First-principles data

compound	space group	case	method	remark	result
triclinic Sr2Sn(Se4)(OH)6·6H2O	P-1	-	HSE06+SOC	-	intrinsic thermopower at 900 K -644 μV K⁻¹
cubic InNiNb	F-43m	-	DFT-r2SCAN	-	per-axis rms displacement of Nb atoms from equilibrium at 298 K 0.063 angstrom; per-axis rms displacement of Ni atoms from equilibrium at 298 K 0.067 angstrom; per-axis rms displacement of In atoms from equilibrium at 298 K 0.068 angstrom
hexagonal Y6Ca2BaO12	P-6	p-type transport	HSE06+SOC	The holes are so heavy that they may hop rather than move in bands, which the calculation assumes	S (600 K, doping 1e+18 cm⁻³) 814 μV K⁻¹; S (600 K, doping 1e+19 cm⁻³) 615 μV K⁻¹; S (600 K, doping 1e+20 cm⁻³) 417 μV K⁻¹; S (600 K, doping 1e+21 cm⁻³) 220 μV K⁻¹
orthorhombic PdMg2O4	Imma	-	DFT-r2SCAN	-	ion-clamped dielectric constant 4.92; ε_ionic 4.06; refractive index n 2.22; birefringence Δn 0.515; normal-incidence reflectivity from ε∞ 0.143; electronic polarizability 10.3 Å³ per formula unit
BaMgPF	P4/nmm	-	DFT-r2SCAN	-	√⟨u_c²⟩ of F at 298 K 0.114 angstrom; 298 K rms displacement ⟨u_⊥c²⟩^(1/2) of fluorine atoms 0.109 angstrom
triclinic Al11O15N	P1	-	DFT-HSE06	-	ion-clamped dielectric constant 3.05; refractive index n 1.75; birefringence Δn 0.013; normal-incidence reflectivity from ε∞ 0.074; electronic polarizability 24.0 Å³ per formula unit
tetragonal BeZn3Se4	I-42m	-	DFT-r2SCAN	-	% change in a per 1% change in cell volume 0.33; percentage change in lattice constant c for a volume change of 1% 0.33
α-zinc phosphate	C2/c	temperature: 300 K	DFT-r2SCAN	-	third-order force as a percentage of the second-order force for classical thermal displacements 15; percent 4-phonon contribution to τ⁻¹ of heat-carrying phonons 25; coherence contribution to lattice thermal conductivity in percent 14
triclinic Cr2InMnO6	P1	temperature: 300 K	r2SCAN+U	-	κph 11 W/(m·K); lattice thermal conductivity κl in the absence of isotopic disorder 11 W/(m·K); lattice thermal conductivity at a crystallite size of 100 nm 5.7 W/(m·K); thermal diffusivity of the lattice 3.6 mm²/s; volumetric heat capacity at constant volume 2.95 MJ/(m³ K); heat-capacity-weighted phonon–phonon linewidth in per cent of frequency 1.3
orthorhombic HfCuRbSe2S	Cmcm	temperature: 300 K	DFT-r2SCAN	-	third-order force as a percentage of the second-order force for classical thermal displacements 21; percent 4-phonon contribution to τ⁻¹ of heat-carrying phonons 14; coherence contribution to lattice thermal conductivity in percent 8
triclinic Zn7Ba2F18	P-1	p-type transport	HSE06+SOC	The holes are so heavy that they may hop rather than move in bands, which the calculation assumes	S (900 K, doping 1e+18 cm⁻³) 843 μV K⁻¹; S (900 K, doping 1e+19 cm⁻³) 645 μV K⁻¹; S (900 K, doping 1e+20 cm⁻³) 446 μV K⁻¹; S (900 K, doping 1e+21 cm⁻³) 248 μV K⁻¹
rhombohedral AgAsO3	R-3	-	DFT-r2SCAN	-	highest polar LO phonon frequency 737 1/cm